First-principles data

| Compound | Case | Functional | Remark | IR intensity per cell with the field normal to the surface [km/mol] |
|---|---|---|---|---|
| α-cristobalite SiO2(101) with 4.9 single silanols per nm² | band of the symmetric Hf-Cl stretch of Cl bonded to Hf (mixed with the skeletal bend at Hf bonded to three Cl and three O; one mode per cell) at the reacting site after the step Ta-O-H* + HfCl4 → Ta-O-HfCl3* + HCl (earlier: TaCl5 binds at O-H and loses Cl as HCl, then H2O replaces the grafted group's Cl with OH, releasing HCl (four times)), 1.6 nm² cell | DFT (PBEsol) | not checked against measurements; the product may have lower forms; less sure, as it couples to atoms that were held | 2.9 |